Computed values

In experiments on SnO (P4/nmm), the band gap is 0.7 eV (indirect, approximate).
Task: estimate the rev-vdW-DF2 result for orthorhombic SnO (space group Cmce).
Answer: theoretical energy gap 1.3 eV